Computed values

Task: estimate the HISS result for NiRu (space group No. 221) (lattice fixed to that of NiMn).
Answer: calculated band gap 0.0 eV

Task: estimate the DFT (PBEsol) result for LaInOTe2 (space group No. 39).
Answer: ρ 6.716 g cm⁻³, mean nearest-neighbour distance 2.638 Å, cell parameter a 14.31 Å, b-axis length 6.015 Å, lattice parameter c 6.029 Å and mean bond length between the In site and its 4 nearest neighbours 2.901 Å